Computed values

Cr2Mn3Fe (space group Amm2)
functional: DFT (PBE)
enthalpy of formation: 0.1 eV/atom